Computed values

monoclinic BaCaWF$_{7}$ in P2$_{1}$/c | r²SCAN+U | mean atomic volume: 15.2 Å³/atom
monoclinic Sr$_{2}$PuZrN$_{4}$ in P2/m | DFT-HSE06 | computed VBM–CBM gap: 0.62 eV
tetragonal Ti$_{5}$Si$_{2}$Bi in I4/mcm | DFT-r2SCAN | maximum ρλ over the transport axes: 24.8 ×10⁻¹⁶ Ω m²
Sr3Pd4Sn4 in C2/m | DFT-r2SCAN | volume-normalized absorption cross section of a small nanosphere in water (400–700 nm): 31 μm²/μm³ | volume-normalized absorption cross section of a small nanosphere in water (700–1350 nm): 8.5 μm²/μm³